First-principles data

Calculations on the (110) surface plane of Os4CeB4 (P42/n, tetragonal) (top layer Ce, then B and, on the other side, top layer B, then Os) with r²SCAN yield a mean surface energy of 2.45 J/m² and a mean tensile surface stress averaged over directions of -0.6 N/m.